Calculated properties

r2SCAN-D4//ωB97X-D3(BJ) predicts that the gas-phase ion-pair formation e⁻ + P(OEt) → P⁻ + OEt⁺ (rearranged) + e⁻ (remark: not checked against measurements) has a thermochemical threshold energy at 0 K of 8.86 eV. PBE0-D3(BJ)//ωB97X-D3(BJ) predicts that the gas-phase dissociative ionization e⁻ + AlMe(NMe2)2 → Al(NMe2)2⁺ + CH3 + 2 e⁻ (remark: not checked against measurements) has a thermochemical threshold energy at 0 K of 9.83 eV. CCSD(T)//ωB97X-D3(BJ) gives the gas-phase ion-pair formation e⁻ + AlCp → Al⁺ + Cp⁻ + e⁻ (remark: not checked against measurements) a thermochemical threshold energy at 0 K of 8.16 eV. PBE0-D3(BJ)//ωB97X-D3(BJ) predicts that the gas-phase dissociative ionization e⁻ + RhCp(N2) → RhCp + N2⁺ + 2 e⁻ (remark: not checked against measurements; a ground state's spin is unsure) has a thermochemical threshold energy at 0 K of 16.65 eV. PBE0-D3(BJ)//ωB97X-D3(BJ) predicts that Br atom elimination from FeOBr upon gas-phase electron capture to leave the FeO⁻ anion (remark: not checked against measurements) has a thermochemical threshold energy at 0 K of 2.05 eV. B2GP-PLYP-D3(BJ)//ωB97X-D3(BJ) gives the dissociative (e,2e) reaction of gas-phase AsOCl leading to neutral AsO and the Cl⁺ ion (remark: not checked against measurements) a thermochemical threshold energy at 0 K of 16.25 eV. ωB97M-V//ωB97X-D3(BJ) predicts that neutral loss of C2H4 on electron ionization of gaseous SnCl2(C2H4) (products: SnCl2⁺ + C2H4 + 2 e⁻) (remark: not checked against measurements) has a thermochemical threshold energy at 0 K of 10.28 eV. B2GP-PLYP-D3(BJ)//ωB97X-D3(BJ) predicts that the gas-phase dissociative ionization e⁻ + tBuCl → tBu⁺ + Cl + 2 e⁻ (parent molecule: tert-butyl chloride) (remark: this method's mean absolute error is over its lab check's limit) has a thermochemical threshold energy at 0 K of 10.22 eV. PBE0-D3(BJ)//ωB97X-D3(BJ) gives the gas-phase ion-pair formation e⁻ + GeH2(NMe3) → GeH2⁻ + NMe3⁺ + e⁻ (remark: not checked against measurements) a thermochemical threshold energy at 0 K of 7.62 eV. B2GP-PLYP-D3(BJ)//ωB97X-D3(BJ) predicts that the gas-phase DI channel e⁻ + SnCl3I → 2e⁻ + SnCl3⁺ + I (remark: not checked against measurements) has a thermochemical threshold energy at 0 K of 11.13 eV. r2SCAN-D4//ωB97X-D3(BJ) predicts that Cl atom elimination from Si3Cl8 upon gas-phase electron capture to leave the SiCl3SiCl2SiCl2⁻ anion (parent molecule: octachlorotrisilane) (remark: not checked against measurements) has a thermochemical threshold energy at 0 K of 1.41 eV. PBE0-D3(BJ)//ωB97X-D3(BJ) predicts that the gas-phase dissociative electron attachment e⁻ + Hf(vinyl)Cl3 → HfCl3⁻ + C2H3 (remark: not checked against measurements) has a thermochemical threshold energy at 0 K of 2.46 eV. B2GP-PLYP-D3(BJ)//ωB97X-D3(BJ) predicts that the gas-phase ion-pair formation e⁻ + Si(SiMe3)Cl3 → SiCl3⁻ + SiMe3⁺ + e⁻ (remark: not checked against measurements) has a thermochemical threshold energy at 0 K of 6.89 eV. CCSD(T)//ωB97X-D3(BJ) gives the gas-phase DI channel e⁻ + PdF4 → 2e⁻ + PdF3⁺ + F (remark: not checked against measurements; a ground state's spin is unsure) a thermochemical threshold energy at 0 K of 13.79 eV. B2GP-PLYP-D3(BJ)//ωB97X-D3(BJ) gives O atom elimination from MoOF2 upon gas-phase electron capture to leave the MoF2⁻ anion (remark: not checked against measurements; a ground state's spin is unsure) a thermochemical threshold energy at 0 K of 5.58 eV. B2GP-PLYP-D3(BJ)//ωB97X-D3(BJ) gives the gas-phase reaction e + ZrCl3(NSi2H6) → ZrCl2(NSi2H6)⁺ + Cl + 2e with rearrangement of the fragment ion (remark: not checked against measurements) a thermochemical threshold energy at 0 K of 11.39 eV. B2GP-PLYP-D3(BJ)//ωB97X-D3(BJ) predicts that the electron-induced fragmentation of gas-phase LaS into S⁺, a neutral lanthanum atom and 2 outgoing electrons (remark: not checked against measurements; includes a large, rough spin-orbit shift; spin-contaminated; an atom's spin-orbit lowering may be too small) has a thermochemical threshold energy at 0 K of 16.15 eV. B2GP-PLYP-D3(BJ)//ωB97X-D3(BJ) gives the gas-phase dissociative ionization e⁻ + RhCp(CO) → Rh(CO) + Cp⁺ + 2 e⁻ (remark: not checked against measurements; a ground state's spin is unsure) a thermochemical threshold energy at 0 K of 11.36 eV. r2SCAN-D4//ωB97X-D3(BJ) gives the gas-phase dissociative ionization e⁻ + WCl5(SH) → WCl5 + SH⁺ + 2 e⁻ (remark: not checked against measurements) a thermochemical threshold energy at 0 K of 11.97 eV. PBE0-D3(BJ)//ωB97X-D3(BJ) predicts that the reaction ReO2Cl2(g) + e⁻ → ReOCl2⁺(g) + O⁻(g) + e⁻ (remark: not checked against measurements; a ground state's spin is unsure) has a thermochemical threshold energy at 0 K of 13.21 eV. CCSD(T)//ωB97X-D3(BJ) gives the gas-phase dissociative electron attachment e⁻ + Hacnac → CH3C(O)CHC(CH3)NH + CH3⁻ (parent molecule: 4-methylamino-3-penten-2-one) (remark: not checked against measurements) a thermochemical threshold energy at 0 K of 3.25 eV. ωB97M-V//ωB97X-D3(BJ) gives the gas-phase dissociative ionization e⁻ + AlCl3(C2H4) → AlCl2(C2H4) + Cl⁺ + 2 e⁻ (remark: not checked against measurements) a thermochemical threshold energy at 0 K of 17.45 eV. B2GP-PLYP-D3(BJ)//ωB97X-D3(BJ) gives the gas-phase dissociative ionization e⁻ + BCl(OiPr) → B(OiPr) + Cl⁺ + 2 e⁻ (remark: not checked against measurements) a thermochemical threshold energy at 0 K of 16.06 eV. r2SCAN-D4//ωB97X-D3(BJ) gives the gas-phase ion-pair formation e⁻ + Si(OH)(OtBu)2 → Si(OtBu)2⁺ + OH⁻ + e⁻ (remark: not checked against measurements) a thermochemical threshold energy at 0 K of 9.57 eV. B2GP-PLYP-D3(BJ)//ωB97X-D3(BJ) predicts that the gas-phase dissociative ionization e⁻ + In(O)Me → InO⁺ (as loosely held pieces) + CH3 + 2 e⁻ (remark: not checked against measurements) has a thermochemical threshold energy at 0 K of 11.14 eV. r2SCAN-D4//ωB97X-D3(BJ) gives the gas-phase ion-pair formation e⁻ + (CH2SiH3)2 → SiH3CH2CH2SiH2⁺ + H⁻ + e⁻ (parent molecule: 1,4-disilabutane) (remark: not checked against measurements) a thermochemical threshold energy at 0 K of 9.41 eV. r2SCAN-D4//ωB97X-D3(BJ) predicts that the gas-phase dissociative ionization e⁻ + Ti(OiPr) → Ti⁺ + OiPr + 2 e⁻ (remark: not checked against measurements; a ground state's spin is unsure) has a thermochemical threshold energy at 0 K of 10.74 eV. PBE0-D3(BJ)//ωB97X-D3(BJ) gives the gas-phase dissociative ionization e⁻ + W(NtBu)(NMe2) → W(NtBu)⁺ + NMe2 + 2 e⁻ (remark: not checked against measurements; a ground state's spin is unsure) a thermochemical threshold energy at 0 K of 9.92 eV. B2GP-PLYP-D3(BJ)//ωB97X-D3(BJ) gives the gas-phase dissociative ionization e⁻ + Ta(O)H(OiPr)2 → TaH(OiPr)2⁺ + O + 2 e⁻ (remark: not checked against measurements) a thermochemical threshold energy at 0 K of 14.38 eV. r2SCAN-D4//ωB97X-D3(BJ) predicts that the gas-phase ion-pair formation e⁻ + NMe3 → NMe2⁺ + CH3⁻ + e⁻ (parent molecule: trimethylamine) (remark: not checked against measurements; a ground state's spin is unsure; the ion is taken intact, though it has a lower isomer) has a thermochemical threshold energy at 0 K of 11.63 eV. ωB97M-V//ωB97X-D3(BJ) predicts that the gas-phase ion-pair formation e⁻ + AlI → Al⁺ + I⁻ + e⁻ (remark: not checked against measurements) has a thermochemical threshold energy at 0 K of 6.43 eV. ωB97M-V//ωB97X-D3(BJ) gives the gas-phase dissociative ionization e⁻ + GeCl2I2 → GeClI2⁺ + Cl + 2 e⁻ (remark: not checked against measurements) a thermochemical threshold energy at 0 K of 11.46 eV.